Simulation summary

Formula	Space group	Theory	D_calc [g cm⁻³]	Average distance from each atom to its closest neighbor [Å]	Unit cell dimension a [Å]	Lattice parameter b [Å]	Length of lattice vector c [Å]	Average P-site bond length (4 nearest neighbors) [Å]
orthorhombic AlBiGaP	Pmn21	r²SCAN+rVV10	5.520	2.452	4.126	7.242	6.780	2.425